DFT results

Cs2AgCuBr6 (I4/mmm), +3% biaxial strain in the (001) plane by vdW-DF-cx => V/N 31 Å^3/atom
CaAuZn2Ga (I4mm) by PET-OMat-S (machine-learned potential) => V/N 20 Å^3/atom
LaIrCoO6 (P312) by MACE-MPA-0 (machine-learned potential) => V/N 13 Å^3/atom
In2B2Al3P7 (R3m) by r2SCAN meta-GGA => V/N 19 Å^3/atom